ZnRhZrMg (#216) | MACE-MPA-0 (machine-learned potential) (remark: without LO-TO splitting) | highest phonon wavenumber at q = 0 (without LO–TO splitting) 254 1/cm
ZnHg3Se4 (#121) | Stillinger-Weber (force field) (remark: without LO-TO splitting) | highest phonon wavenumber at q = 0 (without LO–TO splitting) 294 1/cm
NiPd2 (#139) | DFT (PBEsol) (remark: without LO-TO splitting) | highest phonon wavenumber at q = 0 (without LO–TO splitting) 239 1/cm
SnPt3Sc2 (#164) | DFT (PBEsol) (remark: without LO-TO splitting) | highest phonon wavenumber at q = 0 (without LO–TO splitting) 251 1/cm
In5Te2SeS2 (#166) | PET-OMAD-S (machine-learned potential) (remark: without LO-TO splitting) | highest phonon wavenumber at q = 0 (without LO–TO splitting) 171 1/cm
Pd4NiIn5 (P4/mmm) | DFT (PBEsol) (remark: without LO-TO splitting) | highest phonon wavenumber at q = 0 (without LO–TO splitting) 171 1/cm
Cs3TaO4 (I-42m) | MACE-MPA-0 (machine-learned potential) (remark: without LO-TO splitting) | highest phonon wavenumber at q = 0 (without LO–TO splitting) 776 1/cm
Ti4CoCu3 (I4mm) | EAM (force field) (remark: without LO-TO splitting) | highest phonon wavenumber at q = 0 (without LO–TO splitting) 283 1/cm
Cu3NiPt2 (#141) | EAM (force field) (remark: without LO-TO splitting) | highest phonon wavenumber at q = 0 (without LO–TO splitting) 266 1/cm
ZnNiAs (#129) | SevenNet-l3i5 (machine-learned potential) (remark: without LO-TO splitting) | highest phonon wavenumber at q = 0 (without LO–TO splitting) 258 1/cm
RuV8 (#139) | MACE-MPA-0 (machine-learned potential) (remark: without LO-TO splitting) | highest phonon wavenumber at q = 0 (without LO–TO splitting) 297 1/cm
Ni7PdFe4 (#2) | DFT (PBEsol) (remark: without LO-TO splitting) | highest phonon wavenumber at q = 0 (without LO–TO splitting) 295 1/cm
CoGa2 (I4/mmm) | MACE-MPA-0 (machine-learned potential) (remark: without LO-TO splitting) | highest phonon wavenumber at q = 0 (without LO–TO splitting) 268 1/cm
AlPd8 (#139) | MEAM (force field) (remark: without LO-TO splitting) | highest phonon wavenumber at q = 0 (without LO–TO splitting) 229 1/cm
Pt2LaMg2 (#139) | SevenNet-l3i5 (machine-learned potential) (remark: without LO-TO splitting) | highest phonon wavenumber at q = 0 (without LO–TO splitting) 336 1/cm
MoNbO4 (#119) | PET-OMAD-S (machine-learned potential) (remark: without LO-TO splitting) | highest phonon wavenumber at q = 0 (without LO–TO splitting) 576 1/cm
Al8Ag (#139) | DFT (PBEsol) (remark: without LO-TO splitting) | highest phonon wavenumber at q = 0 (without LO–TO splitting) 293 1/cm
BaIn3Bi (I4mm) | DFT (PBEsol) (remark: without LO-TO splitting) | highest phonon wavenumber at q = 0 (without LO–TO splitting) 135 1/cm
Zn3S2Te (#44) | SevenNet-0 (machine-learned potential) (remark: without LO-TO splitting) | highest phonon wavenumber at q = 0 (without LO–TO splitting) 245 1/cm
Ti4CrPd3 (P4/mmm) | MACE-MPA-0 (machine-learned potential) (remark: without LO-TO splitting) | highest phonon wavenumber at q = 0 (without LO–TO splitting) 267 1/cm
TaPt2 (I4/mmm) | DFT (LDA) (remark: without LO-TO splitting) | highest phonon wavenumber at q = 0 (without LO–TO splitting) 181 1/cm
CuNiSc (#63) | DFT (PBEsol) (remark: without LO-TO splitting) | highest phonon wavenumber at q = 0 (without LO–TO splitting) 264 1/cm
Al2NP (#160) | MACE-MPA-0 (machine-learned potential) (remark: without LO-TO splitting) | highest phonon wavenumber at q = 0 (without LO–TO splitting) 638 1/cm
Zn2RuLa4 (#12) | DFT (PBEsol) (remark: without LO-TO splitting) | highest phonon wavenumber at q = 0 (without LO–TO splitting) 205 1/cm